## ScTaCl8 (P2), (001) biaxial strain, ε = +2%
PBE+D3(BJ) results
lowest optical phonon frequency at Γ (imaginary shown as negative): 38.95 cm⁻¹
average ε_∞: 3.411

## MoSi2-type TaNi2, at p = 5 GPa
PET-MAD-S 1.6 (machine-learned potential) results
lowest optical phonon frequency at Γ (imaginary shown as negative): 184.2 cm⁻¹

## ordered Mg0.5Cd0.5Cl2 (P2/m)
PBEsol+D3 results
lowest optical phonon frequency at Γ (imaginary shown as negative): 65.57 cm⁻¹

## L12 Fe3Pt (Pm-3m), at 6 GPa
DFT (PBE) results
lowest optical phonon frequency at Γ (imaginary shown as negative): 138.2 cm⁻¹

## KNbCl6 (F-43m), (001) biaxial strain, ε = +2.4%
PBE+D3(BJ) results
lowest optical phonon frequency at Γ (imaginary shown as negative): -35.36 cm⁻¹

## fluorite-type Al2Cu, at p = 20 GPa
PBE+D3 results
lowest optical phonon frequency at Γ (imaginary shown as negative): 340.3 cm⁻¹

## Sr2HfSnO6 (Fm-3m)
DFT (PBEsol) results
lowest optical phonon frequency at Γ (imaginary shown as negative): -165.7 cm⁻¹

## InGaSe3 (P63/mmc)
DFT (PBEsol) results
lowest optical phonon frequency at Γ (imaginary shown as negative): -118.5 cm⁻¹

## ordered MgSe0.4Te0.6 (C2/m), shear strain of +3.38% between the [100] and [010] directions
DFT (PBE) results
lowest optical phonon frequency at Γ (imaginary shown as negative): 42.66 cm⁻¹

## BaSnF6 (R-3)
DFT (PBE) results
remark: doubtful
lowest optical phonon frequency at Γ (imaginary shown as negative): 34.46 cm⁻¹

## kalsilite (KAlSiO4) (P63), +1% biaxial strain in the (0001) plane
DFT (PBEsol) results
lowest optical phonon frequency at Γ (imaginary shown as negative): 52.95 cm⁻¹
average ε_∞: 2.462
directionally averaged long-wavelength refractive index: 1.569
optical birefringence (extraordinary minus ordinary): -0.008
experimental value: unstrained KAlSiO4 (kalsilite, P63): refractive index 1.54 (at 589 nm, anisotropic crystal), size of the birefringence 0.005 (at 589 nm)

## calcite-type NaNO3, at p = 6 GPa
DFT (PBEsol) results
lowest optical phonon frequency at Γ (imaginary shown as negative): 17.16 cm⁻¹

## zinc-blende InP, ε_[111] = -1%, uniaxial
DFT (PBEsol) results
lowest optical phonon frequency at Γ (imaginary shown as negative): 296.7 cm⁻¹

## hcp Fe
EAM (force field) results
lowest optical phonon frequency at Γ (imaginary shown as negative): 99.50 cm⁻¹

## Fe14CoNi (Cmmm)
MACE-MPA-0 (machine-learned potential) results
lowest optical phonon frequency at Γ (imaginary shown as negative): 111.0 cm⁻¹

## ordered CdS0.5Te0.5 (P3m1), (0001) biaxial strain, ε = +2%
Stillinger-Weber (force field) results
lowest optical phonon frequency at Γ (imaginary shown as negative): 71.60 cm⁻¹

## Co2FeMg (P4/mmm)
EAM (force field) results
remark: doubtful: it relaxed to a cell whose proportions differ from the given one's by over 8%
lowest optical phonon frequency at Γ (imaginary shown as negative): 171.3 cm⁻¹

## Zn2AsBr (R3m), shear strain of +1.5% between the [0001] and [1-100] directions
PET-OMat-S (machine-learned potential) results
remark: doubtful: it relaxed to a cell whose proportions differ from the given one's by over 8%
lowest optical phonon frequency at Γ (imaginary shown as negative): 38.18 cm⁻¹

## ordered SnHf0.5Ti0.5O3 (I4mm)
SevenNet-0 (machine-learned potential) results
lowest optical phonon frequency at Γ (imaginary shown as negative): -51.42 cm⁻¹

## MnFe (P-6m2)
DFT (r2SCAN) results
lowest optical phonon frequency at Γ (imaginary shown as negative): 204.7 cm⁻¹

## TiSi4C5 (R3m)
DFT (LDA) results
lowest optical phonon frequency at Γ (imaginary shown as negative): 93.21 cm⁻¹

## NaSrP (P-62m), (0001) biaxial strain, ε = +1%
DFT (PBE) results
lowest optical phonon frequency at Γ (imaginary shown as negative): 84.35 cm⁻¹

## Ca3NSb (Pm-3m)
DFT (LDA) results
lowest optical phonon frequency at Γ (imaginary shown as negative): 112.9 cm⁻¹

## MnFe2CoGe2 (P3m1)
MACE-MPA-0 (machine-learned potential) results
lowest optical phonon frequency at Γ (imaginary shown as negative): 123.5 cm⁻¹

## LiBiO2 (P4mm), +3% biaxial strain in the (100) plane
PBE+D3(BJ) results
lowest optical phonon frequency at Γ (imaginary shown as negative): 210.5 cm⁻¹
average ε_∞: 6.300
directionally averaged long-wavelength refractive index: 2.510

## BAs, 2D slab
GFN1-xTB (tight binding) results
lowest optical phonon frequency at Γ (imaginary shown as negative): -190.0 cm⁻¹

## MgPdGa6 (P4/mmm)
MACE-MPA-0 (machine-learned potential) results
lowest optical phonon frequency at Γ (imaginary shown as negative): 38.46 cm⁻¹

## GeAsSe, 2D slab, uniaxially strained in-plane by +1%, normal to a shortest lattice vector
DFT (PBE) results
lowest optical phonon frequency at Γ (imaginary shown as negative): 27.96 cm⁻¹

## CsCl-type TiZn, (001) biaxial strain, ε = +1.6%
DFT (PBEsol) results
lowest optical phonon frequency at Γ (imaginary shown as negative): 229.0 cm⁻¹

## MgZn3S4 (P3m1), +3% biaxial strain in the (0001) plane, other dimensions held
MACE-MPA-0+D3(BJ) (machine-learned potential) results
lowest optical phonon frequency at Γ (imaginary shown as negative): 53.57 cm⁻¹

## MgScS2I (I-4m2), on the lattice of MgScSe2I
PET-MAD-S 1.6+D3(BJ) (machine-learned potential) results
lowest optical phonon frequency at Γ (imaginary shown as negative): 36.11 cm⁻¹

## TaSbSe5 (I4mm)
MACE-MPA-0 (machine-learned potential) results
lowest optical phonon frequency at Γ (imaginary shown as negative): -40.70 cm⁻¹